initially bare TiN(100), then modified (N replaced by O: 1.4 per nm²), recoil ejection of TiO from the surface, kick along the outward normal to the group TiO as a whole with ligands that it shared with its neighbours, which has 4 Ti-N and 4 O-Ti bonds to the surface and whose Ti lies 0.20 Å below the highest atom, 0.71 nm² cell at 0 K, one trajectory after a recoil of 11.17 eV by r²SCAN molecular dynamics → magnetic moment within the TiO's atomic spheres (at 109.96 fs) 1.36 μB, magnetic moment within the TiO's atomic spheres (at 139.62 fs) 1.21 μB